DFT results

Compound  Symmetry  Case  Functional  Remark  Result
NbLa2KO6  C2/m  (010)-plane biaxial strain: +1.5%  r²SCAN+D3(BJ)  -  average volume per atom 16.0 Å^3/atom
V2Ta2CN  P3m1  -  PET-OMAD-S (machine-learned potential)  -  lowest zone-center optical phonon frequency (negative if imaginary) 53.04 cm-1
NbCaBa2S6  C2/m  -  GGA-PBEsol  -  average volume per atom 24.7 Å^3/atom
Al3Hg3S3IBr2  P31m  -  LDA  doubtful  mean electronic dielectric constant ε∞ 8.005; static refractive index n(0) averaged over directions 2.829
Cu3La2Ge  Pmm2  in the La2Zn3Ge lattice  SOGGA11  -  electronic DOS in a window of about ±0.2 eV centered on the Fermi energy 0.631 states/eV per atom
BaH2CdO2Cl2  P3m1  -  r²SCAN  -  effective mass of electrons 0.47 m₀
D019 SnFe3  -  (0001)-plane biaxial strain: -2.4%  r²SCAN  -  strain along the (0001) plane normal 1.334 %
Al4Se3SCl4  P3m1  -  rVV10  -  effective mass of electrons 0.25 m₀
TiZrBa2Se6  Fm-3m  -  GGA-PBEsol  -  enthalpy of formation -1.53 eV per atom
Cd4S2SeTe  C2/m  -  r²SCAN  -  electronic DOS in a window of about ±0.2 eV centered on the Fermi energy 0.116 states/eV per atom
In2Mg6N  P4/mmm  -  GGA-PBEsol  -  enthalpy of formation -0.28 eV per atom
ZnTi2N MAX phase  -  uniaxial [1-100] strain of +1.2%  PBEsol+DMFT  -  largest long-lived d-shell local moment in the paramagnetic state 0.110 μ_B; max. d-shell μ_inst 1.574 μ_B; quasiparticle mass renormalization 1.171
Cu2SnSiO6  Pmm2  on the lattice of Cu2SnGeO6  r²SCAN+D3(BJ)  -  highest spin moment of any atom 0.703 μ_B
Ba4SSe3  P4/mmm  -  PET-OMAD-S (machine-learned potential)  -  lowest zone-center optical phonon frequency (negative if imaginary) 36.25 cm-1; κl,avg (300 K) 3.873 W/m·K; lattice contribution to the thermal conductivity normal to the c axis at 300 K 4.136 W/m·K; lattice thermal conductivity in the c direction at 300 K 3.346 W/m·K; average lattice thermal conductivity of the isotopically pure crystal at 300 K 3.903 W/m·K
TaSi2  Cmcm  in the HfSi2 lattice  PET-OMAD-S (machine-learned potential)  without LO-TO splitting  highest phonon wavenumber at q = 0 (without LO–TO splitting) 390 cm-1
GaSc2Y3N6  C2/m  -  HSE  -  average Ga-site bond length (6 nearest neighbors) 2.278 angstrom
ZrSnO4  Pc  -  GGA-PBEsol  -  average volume per atom 11.8 Å^3/atom
Pb2TeCl2  P-3m1  -  GLLB-SC  -  effective mass of electrons 0.32 m₀
Cd2MgBeTe4  P-42m  -  GGA-PBEsol  -  mean electronic dielectric constant ε∞ 7.686; static refractive index n(0) averaged over directions 2.772; birefringence (ne − no) 0.018
TiAg2CdS4  I-4  -  GGA-PBEsol  -  εs 12.7
AlHg2AgTe4  I-42m  pressure: 1.5 GPa  OFR2  -  average volume per atom 31.3 Å^3/atom
Zn3BeTe4  P-43m  (001)-plane biaxial strain: -3%  CAM-B3LYP  -  calculated band gap 5.06 eV
RbCl2  C2/m  -  HISS  -  calculated lowest direct bandgap 5.087 eV
Al2GaInN4  R3m  (0001) in-plane biaxial strain of -3.6%, no out-of-plane cell relaxation  PBE0  -  calculated lowest direct bandgap 2.871 eV